DFT results

RPBE//r²SCAN+rVV10 gives the reaction Al* + F* + Hacnac(g) → Al(acnac)* + HF(g) (acnac = 4-iminopent-2-en-2-olate) at a top Al atom (originally bonded to 5 F) on α-AlF3(01-12) (CN = 5 site) (1.92 nm² supercell) (remark: not checked against measurements) an energy of reaction for ligand uptake of 0.18 eV.
optB88-vdW//rev-vdW-DF2 gives an adlayer of NO on Ir(111) (1.03 nm² cell) (remark: lies above a mixture of thinner and denser layers in rev-vdW-DF2) an E_ads per adsorbate at 12.6 nm⁻² (average, negative = bound) of -1.82 eV and an E_ads per adsorbate at 13.6 nm⁻² (average, negative = bound) of -1.69 eV.
r²SCAN ΔSCF on r²SCAN+rVV10 geometries predicts that a C atom (bonded to H, 2 C and Mg; one of 6 alike) of intact adsorbed MgCp2 on am-SiO2 with a surface OH concentration of 4.1 per nm² (coverage = 0.69/nm2) (remark: not checked against measurements; one small patch, and a learned potential made the glass; the surface is metastable, as it has a lower form; partly dissociated, with a bond stretched by over 18%) has a C 1s binding energy shift relative to C bonded to H, 2 C and Mg in gas-phase MgCp2 of -1.16 eV, an initial-state part of the C 1s shift (relative to C bonded to H, 2 C and Mg in gaseous MgCp2) of -0.38 eV and a final-state (screening) part of the C 1s shift (relative to C bonded to H, 2 C and Mg in gaseous MgCp2) of -0.78 eV.
r²SCAN+rVV10//rev-vdW-DF2 predicts that SiH2Br2(ads) → SiH2Br(ads) + Br(ads) on Si-terminated TaSi2(10-12) (remark: not checked against measurements) has a reaction energy relative to isolated adsorbed species, without coadsorbate interactions of -0.91 eV.
r2SCAN predicts that substitutional Bi on the Zn site in tetragonal zinc orthostannate (P4122, #91) (at the 4c position, 4 × O at ⟨d⟩ = 1.99 Å) has an unpaired electron count at charge +3 of 0.0, an unpaired electron count at charge +2 of 1, an unpaired electron count at charge +1 of 0.0 and a Bi local moment for q = +2 (PAW sphere) of 0.07 μB.
scalar-relativistic Hartree-Fock predicts that an isolated pair of neutral Ag and Cs atoms (lowest electronic state found, head-on collision, by centre-of-mass energy) (remark: not checked against measurements) has a distance of closest approach at 1000 eV of 0.733 Å and a distance of closest approach at 3000 eV of 0.528 Å.
r2SCAN predicts that an In atom (bonded to 4 O at 2.01 to 2.15 Å) in amorphous indium gallium zinc oxide with an atomic ratio of In:Ga:Zn = 2:2:1 (quenched, defect-free, sample ID 1) (remark: such values missed their lab check, which had only other elements; a learned potential made the glass) has a C_Q (e²qQ/h) of ¹¹⁵In of -285 MHz and an electric field gradient asymmetry parameter of 0.63.
PBEsol predicts that wurtzite-structure Al0.67Sc0.33N with 6.25% anion-site occupancy by oxygen and 2.08% charge-compensating metal-site vacancies (zero stress, single Al31Sc16N45O3 SQS, monodomain state) (remark: not checked against measurements) has an elastic stiffness C11 of 282 GPa, an elastic stiffness C12 of 144 GPa, an elastic stiffness C13 of 123 GPa, an elastic stiffness C33 of 181 GPa and an elastic stiffness C44 of 93 GPa.